DFT results

HISS gives substitutional Zn on an Si site near the amorphous SiO2/amorphous InGaZnO4 interface (1.1 Å from interface 1 in a-SiO2, coordinated by 4 O) (remark: one site in one model; a metastable level in HSE06; includes a wider rearrangement of the stack; involves a charge at which the stack's own anions bond to each other; not converged with the cell's size; the same calculation in HSE06 missed its lab check) a 0/-1 CTL referenced to the VBM of amorphous InGaZnO4 of 1.73 eV.